[r²SCAN + spin-orbit coupling] ScAl3N4 [#8]: SOC-induced valence-band spin splitting = 3 meV, SOC-induced conduction-band spin splitting = 0.00 meV
[r²SCAN+U] Bi2InCrO6 [P21/c]: net spin moment = 0.3 μB/atom
[r²SCAN] MoRu3Si2 [#123]: Ru–Si nearest-neighbor distance = 2.46 angstrom, Mo–Ru nearest-neighbor distance = 2.75 angstrom
[r²SCAN] SrPd2Ge2 [#129]: DOS at EF = 0.46 per eV per atom
[r²SCAN] Mn4Sb3Te [#187]: Vzz(Te) = 0.77 ×10²¹ V/m², asymmetry parameter η of the Te EFG tensor = 0.00
[r²SCAN] Hf2TiZn [#123]: fractional change in magnetic moment per fractional change in volume = 1.65, bulk modulus = 112 GPa
[r²SCAN+rVV10] Ag2PtF6 [#148]: pressure derivative of the band gap = -65.8 meV/GPa, computed change in band gap per unit volumetric strain = 2.40 eV, computed direct band gap deformation potential ∂Eg,dir/∂ln V = 1.89 eV, bulk modulus = 36.5 GPa
[r²SCAN] Ca6CuAg5 [#65]: 3d-projected local density of states at the Fermi level per eV per calcium atom = 0.89, 3d-projected local density of states at the Fermi level per eV per copper atom = 0.066, 4d-projected local density of states at the Fermi level per eV per silver atom = 0.033
[r²SCAN] IrSn [#191]: reflectance at a wavelength of 450 nm = 47 %, reflectance at a wavelength of 550 nm = 58 %, reflectance at a wavelength of 633 nm = 59 %, reflectance at a wavelength of 650 nm = 59 %
[r²SCAN] VAlB4 [#191]: ε2^inter(0.5 eV) = 38, ε2^inter(0.75 eV) = 38, ε2^inter(1 eV) = 33, ε2^inter(1.25 eV) = 28, ε2^inter(1.5 eV) = 25, ε2^inter(2 eV) = 22
[r²SCAN] La3Mg3Pd2Au [P-62m]: CIELAB lightness = 81, CIELAB a* = 1, CIELAB b* = 12, C*ab = 12
[r²SCAN] La4Pt [#87]: ε2^inter(0.5 eV) = 75, ε2^inter(0.75 eV) = 57, ε2^inter(1 eV) = 42, ε2^inter(1.25 eV) = 38, ε2^inter(1.5 eV) = 33, ε2^inter(2 eV) = 22
[r²SCAN] LaNiPdGa [#187]: CIELAB lightness = 79, CIELAB a* = -5, CIELAB b* = 7, C*ab = 9
[r²SCAN+rVV10] K2HgPo2 [#72]: Hg–Po nearest-neighbor distance = 2.97 angstrom, K–Hg nearest-neighbor distance = 3.52 angstrom
[r²SCAN] BaPt3P [P4/nmm]: DOS at EF = 0.47 per eV per atom
[r²SCAN] Nd2Fe2Si2C [#12] (remark: With all its spins parallel, the crystal lies 72 meV per spin above this order in r2SCAN, which is far less than in the model. So its spins don't follow the model, and none of these values can be relied on): Curie-Weiss temperature ΘCW (4f moments not included) = -895 K
[r²SCAN] TaV2AuN [#123]: DOS at EF = 0.53 per eV per atom
[r²SCAN] ThRu2B2 [#70]: wavelength at the reflectance minimum = 520 nm, reflectance at the dip = 47 %
[r²SCAN shifted to the HSE06 gap + spin-orbit coupling] C18H18Bi2Br6S4 [#2]: computed absorption onset relative to the band gap = 0.04 eV, direct absorption onset at α = 10 μm⁻¹ = 2.85 eV, direct absorption coefficient at 589 nm = 0.00 per μm, theoretical maximum power conversion efficiency of a 0.5 μm thick solar cell from direct absorption = 14.1 %
[r²SCAN] La6Pt2N [#14]: average Bader volume of La = 28.2 Å^3, average Bader volume of Pt = 35.5 Å^3, average Bader volume of N = 15.1 Å^3
[r²SCAN] Cu3GaF8 [#5] (remark: elastically unstable): crystallographic density Dx = 4.43 g/cm³
[r²SCAN+U] Sr3CoTaO7 [#42]: largest sphere-integrated spin magnetisation = 2.91 μB
[r²SCAN] Ru2NbSn [#139]: ε2^inter(3 eV) = 34, ε2^inter(5 eV) = 11
[r²SCAN+U] MgGa2V3O8 [C2/m]: mean net atomic charge of Mg from Bader analysis = 1.75 e, mean net atomic charge of Ga from Bader analysis = 1.93 e, mean net atomic charge of V from Bader analysis = 1.81 e, mean net atomic charge of O from Bader analysis = -1.38 e
[r²SCAN+U+rVV10] RbMnInCl4 [#11]: E_above_hull = 61 meV per atom, crystallographic density Dx = 3.21 g/cm³
[r²SCAN] Ho2NiAs2 [P63/mmc]: mean net atomic charge of Ho from Bader analysis = 1.70 e, mean net atomic charge of Ni from Bader analysis = -0.44 e, mean net atomic charge of As from Bader analysis = -1.48 e
[r²SCAN] YbRu2Al10 [#63]: volume = 16 Å^3/atom
[r²SCAN] Ca8Mg2Ir [C2/m]: Ca–Ir nearest-neighbor distance = 2.80 angstrom, smallest calcium–calcium separation d_min = 3.24 angstrom, Ca–Mg nearest-neighbor distance = 3.40 angstrom
[r²SCAN shifted to the HSE06 gap + spin-orbit coupling] KBiSe2 [#166]: long-wavelength index of refraction = 3.14, high-frequency dielectric constant = 9.86, real part of the complex refractive index at 589 nm = 3.70, long-wavelength birefringence = 0.419, Δn(589 nm) = 0.655, direct absorption onset at α = 1 μm⁻¹ = 1.55 eV
[r²SCAN+rVV10] TaMo4Se10 [P1]: C11 = 181 GPa, C12 = 18.7 GPa, C13 = 43.3 GPa, C22 = 49.3 GPa, C23 = 24.6 GPa, C33 = 165 GPa
[r²SCAN] Mg2RuZn3 [R-3m]: ε2^inter(0.5 eV) = 51, ε2^inter(0.75 eV) = 25, ε2^inter(1 eV) = 22, ε2^inter(1.25 eV) = 23, ε2^inter(1.5 eV) = 22, ε2^inter(2 eV) = 16
[r²SCAN+rVV10] C6H9F6NdO9 [#2]: splitting of the top two valence bands = 0.00 eV